Calculated properties

Task: estimate the HSEsol result for Mg2FeH6 (Fm-3m).
Answer: net moment 0.0 μB/atom

Q: What does r2SCAN+rVV10 give for trigonal Cd5 Se1 Te4 (No. 156)?
A: The net moment is 0.0 μB/atom.

Q: What does DFT-HSE06 give for cubic PbZrO3 (Pm-3m)?
A: The net moment is 0.0 μB/atom.

Task: estimate the r2SCAN+rVV10 result for Sb2TeSe2 (R-3m).
Answer: net moment 0.0 μB/atom

Q: What does DFT-r2SCAN give for hexagonal Ga1 N3 Sr3 (No. 176)?
A: The net moment is 0.0 μB/atom.

Q: What does DFT-r2SCAN give for hexagonal Ni1 Os3 Y2 (No. 194)?
A: The net moment is 0.0 μB/atom.

Task: estimate the DFT-r2SCAN result for monoclinic N1 Ti4 Zr1 (No. 15).
Answer: net moment 0.0 μB/atom

Q: What does r2SCAN+rVV10 give for cubic Bi1 Rb1 Tl2 (No. 225)?
A: The net moment is 0.0 μB/atom.